a regular arsenic-arsenic bond near the interface of Al2O3 with the arsenic-terminated (001) face of In0.5Ga0.5As (1.2 Å into the In0.5Ga0.5As from interface 1, the upper As-terminated (001) face of In0.5Ga0.5As against Al2O3, total charge 0, reaction: among the atoms of As-As + HF, a step that breaks As-As, Al-O and F-H and forms As-As, As-H, Al-F and Al-F) was studied in r2SCAN + harmonic transition-state theory (remark: one path at one site in one model; a more direct path may be much lower; an end point may not be fully relaxed; only H's modes are counted, with one too many at the saddle; no tunnelling; not checked against measurements), where its H/D KIE for the reverse step at 125 °C equals 0.8 and its H/D KIE for the reverse step at 400 °C equals 0.9.
Within r2SCAN + harmonic transition-state theory, oxygen vacancy (V_O) close to the interface between amorphous Al2O3 and amorphous In3GaZn2O8 (6.6 Å into the amorphous In3GaZn2O8 from interface 2, total charge 0, reaction: the O vacancy + H2 → 2 H on its cations) (remark: one path at one site in one model; the H2 is bound to the site; an end point may not be fully relaxed; more than one step, with one saddle converged; only H's modes are counted; no tunnelling; not checked against measurements) is found to have a H/D KIE for the reverse step at 125 °C of 2.1 and a H/D KIE for the reverse step at 400 °C of 1.7.
an N vacancy near the interface of SiO2 on GaN(1-100) (0.5 Å into the GaN from interface 1, total charge +1, reaction: the N vacancy + H2 → 2 H on its cations) was studied in r2SCAN + harmonic transition-state theory (remark: one path at one site in one model; only H's modes are counted, with one too many at the saddle; no tunnelling; not checked against measurements), where its H/D KIE for the reverse step at 125 °C equals 0.6 and its H/D KIE for the reverse step at 400 °C equals 0.7.
Within r2SCAN + harmonic transition-state theory, oxygen vacancy (V_O) close to the interface between amorphous SiO2 and amorphous InGaZnO4 (3.1 Å into the amorphous InGaZnO4 from interface 2, total charge +1, reaction: H in the O vacancy → the vacancy + H on a nearby anion) (remark: one path at one site in one model; the products have a lower arrangement; only H's modes are counted; no tunnelling; not checked against measurements) is found to have a H/D KIE for the reverse step at 125 °C of 4.6 and a H/D KIE for the reverse step at 400 °C of 2.5.